{"formula": "Bi3PS3", "sg": "P21/m", "case": "(010) surface, 4.1 Å film", "xc": "GGA-PBEsol", "surface energy σ [J m⁻²]": 0.30}
{"formula": "Nb4InC2P", "sg": "P-6m2", "case": "(11-20) surface, 8.0 Å film", "xc": "HSE06 hybrid DFT", "remark": "doubtful: it includes the strain energy of another functional's geometry", "surface energy σ [J m⁻²]": 2.58}
{"formula": "Ca6GePd2(10-10)", "sg": "P-62m, no. 189", "case": "thickness t = 6.7 Å", "xc": "GGA-PBEsol", "surface energy σ [J m⁻²]": 0.64}
{"formula": "CuScZr4(101)", "sg": "P4/mmm, no. 123", "case": "thickness t = 12.3 Å", "xc": "vdW-DF3-opt1", "remark": "doubtful: it includes the strain energy of another functional's geometry", "surface energy σ [J m⁻²]": 1.87}
{"formula": "I6MnSbTl(11-20)", "sg": "P312, no. 149", "case": "thickness t = 3.8 Å", "xc": "r2SCAN meta-GGA", "surface energy σ [J m⁻²]": 0.13}
{"formula": "Cd2HgSSe2(11-20)", "sg": "P3m1, no. 156", "case": "thickness t = 4.3 Å", "xc": "r2SCAN+SOC", "remark": "doubtful: it includes the strain energy of another functional's geometry", "surface energy σ [J m⁻²]": 0.27}
{"formula": "AlNb2Ta(110)", "sg": "P4/mmm, no. 123", "case": "thickness t = 4.8 Å", "xc": "GGA-PBEsol", "surface energy σ [J m⁻²]": 2.26}
{"formula": "FrGaSSe(110)", "sg": "P-1, no. 2", "case": "thickness t = 10.6 Å", "xc": "GGA-PBEsol", "surface energy σ [J m⁻²]": 0.26}
{"formula": "Ta2W3", "sg": "P4/mmm", "case": "(110) surface, 9.0 Å film", "xc": "r2SCAN meta-GGA", "surface energy σ [J m⁻²]": 3.18}
{"formula": "CoSiV(001)", "sg": "Pnma, no. 62", "case": "thickness t = 10.1 Å", "xc": "r2SCAN meta-GGA", "surface energy σ [J m⁻²]": 3.25}
{"formula": "Ag2Zn2Sn", "sg": "P4/mbm", "case": "(100) surface, 7.8 Å film", "xc": "vdW-DF3-opt1", "remark": "doubtful: it includes the strain energy of another functional's geometry", "surface energy σ [J m⁻²]": 0.80}
{"formula": "BaSiTe3(100)", "sg": "P-1, no. 2", "case": "thickness t = 16.9 Å", "xc": "r2SCAN meta-GGA", "surface energy σ [J m⁻²]": 0.12}
{"formula": "Ba2PtSi", "sg": "Amm2", "case": "(010) surface, 10.1 Å film", "xc": "r2SCAN+SOC", "remark": "doubtful: it includes the strain energy of another functional's geometry", "surface energy σ [J m⁻²]": 0.64}
{"formula": "ordered Cd0.5Zn0.5O(010)", "sg": "Cmc2_1, no. 36", "case": "thickness t = 19.0 Å", "xc": "HSE06 hybrid DFT", "surface energy σ [J m⁻²]": 1.06}
{"formula": "Ca2ZnO3", "sg": "Immm", "case": "(100) surface, 9.7 Å film", "xc": "vdW-DF3-opt2", "remark": "doubtful: it includes the strain energy of another functional's geometry", "surface energy σ [J m⁻²]": 1.55}
{"formula": "SrNiAl2", "sg": "R3m", "case": "(11-20) surface, 8.4 Å film", "xc": "PET-OMat-S (machine-learned potential)", "surface energy σ [J m⁻²]": 0.91}
{"formula": "AgMg6Rh(100)", "sg": "I4/mmm, no. 139", "case": "thickness t = 11.4 Å", "xc": "TM", "remark": "doubtful: it includes the strain energy of another functional's geometry", "surface energy σ [J m⁻²]": 1.14}
{"formula": "Pb2S2SnTe(11-20)", "sg": "P-3m1, no. 164", "case": "thickness t = 4.3 Å", "xc": "GGA-PBEsol", "surface energy σ [J m⁻²]": 0.22}
{"formula": "tetragonal Heusler MnRh2Sb(100)", "case": "thickness t = 6.1 Å", "xc": "r2SCAN+rVV10", "remark": "doubtful: it includes the strain energy of another functional's geometry", "surface energy σ [J m⁻²]": 1.79}
{"formula": "Co5Ga6", "sg": "Immm", "case": "(001) surface, 18.0 Å film", "xc": "GGA-PBEsol", "surface energy σ [J m⁻²]": 1.64}
{"formula": "CsKPt2O4", "sg": "Amm2", "case": "(010) surface, 10.2 Å film", "xc": "r2SCAN meta-GGA", "surface energy σ [J m⁻²]": 0.15}
{"formula": "ordered Hg0.2Zn0.8Se0.4Te0.6(11-20)", "sg": "R3m, no. 160", "case": "thickness t = 6.3 Å", "xc": "GGA-PBEsol", "surface energy σ [J m⁻²]": 0.27}
{"formula": "ordered In0.8Al0.2P0.4As0.6(010)", "sg": "Cm, no. 8", "case": "thickness t = 8.4 Å", "xc": "GGA-PBEsol", "surface energy σ [J m⁻²]": 0.64}
{"formula": "Co2WSi2", "sg": "I4/mmm", "case": "(100) surface, 7.0 Å film", "xc": "HSE06 hybrid DFT", "remark": "doubtful: it includes the strain energy of another functional's geometry", "surface energy σ [J m⁻²]": 2.62}